- W3Ge2Si4 [Cm], +2.25% biaxial strain in the (100) plane: DFT (r2SCAN) volume per atom 14.5 Å3/atom
- InGa2P3 [P3m1]: PET-OMat-S (machine-learned potential) volume per atom 22.7 Å3/atom
- ordered Ga0.5Al0.5P [R3m], at 6 GPa: GFN1-xTB (tight binding) volume per atom 20.4 Å3/atom
- Mg2AsBr [R-3m], -1% biaxial strain in the (10-10) plane: PET-OMAD-S (machine-learned potential) volume per atom 22.2 Å3/atom